Simulation summary

AgSbO$_3$ (silver metaantimonate) (C2/m) by DFT (r2SCAN) → density 6.526 g/cm3, mean nearest-neighbor separation 2.064 Å, lattice constant a 5.392 Å, unit-cell parameter b 9.199 Å, c-axis lattice parameter 6.246 Å, avg. NN distance at the Sb site (6 neighbors) 2.002 Å